Calculated properties

A neutral Zn antisite on the Cu site (ZnCu) in CuS2Zn [P3m1] (36-atom supercell at +2% equibiaxial strain parallel to (0001), pure elements as reservoirs) was studied in PET-MAD-S 1.6 (machine-learned potential), where its ΔEf equals -1.43 eV.